- ZB GaAs, gallium-site gold, charge 0, spin 1, about C3v symmetry, nucleus: As with 3 Ga at 2.43 to 2.46 Å and 1 Au at 2.53 Å, 2.53 Å from the atom with the most spin, mean of 3 alike: PBEsol on HSE06 geometries (remark: the ground state is unsure; sensitive to the k-mesh; rough, as it's sensitive to the k-mesh) C_Q(⁷⁵As) 22.4 MHz